CuAlTeSe (space group I212121), (110) surface by r2SCAN+rVV10 => γ_surf 0.53 J m⁻²
Co3Ga2Mn (space group Cmmm, #65) by r2SCAN+DMFT at 600 K with a fixed double counting => proportion of states on the magnetic ions at the poorer edge of the DMFT band gap, defined as 0 if the gap is absent or set by a broad band 0.00 %
ordered NiGa0.75Al0.25 (space group R3, #146), non-spin-polarized by r²SCAN => volume per atom 12.2 Å³ per atom
ordered TiGe0.25Si1.75 (space group I2_12_12_1, #24) by the RPA on the volume (on r2SCAN's orbitals) => volume in the random-phase approximation 14.35 Å³ per atom
O4Sc2Zn (space group Fd-3m, #227), (310) facet by r²SCAN => γ_surf 1.48 J m⁻²
O9Sc4Sr3 (space group R3, #146) by HSE06 => volume per atom 13.7 Å³ per atom
AlFeSc (space group Amm2, #38), compare: elements by BEEF-vdW => E_f (BEEF-vdW) -0.396 eV atom⁻¹, formation energy uncertainty from the BEEF-vdW ensemble 0.042 eV atom⁻¹
Be2CuGaSe4 (space group I-4, #82) by HSE06 => calculated minimum direct band gap 2.49 eV
AgGaO2 (space group Pna21) by HSE06 => calculated minimum direct band gap 1.94 eV; vs expt.: band gap = 2.18 eV (β, cristobalite structure)
Au8Cd (space group I4/mmm, #139), (411) facet by r²SCAN => γ_surf 0.90 J m⁻²
Al2SSi (space group I-42d, #122) by r2SCAN+rVV10 => compression modulus 73 GPa
Al4CdP4Se (space group I-4, #82) by r²SCAN => calculated Eg 2.21 eV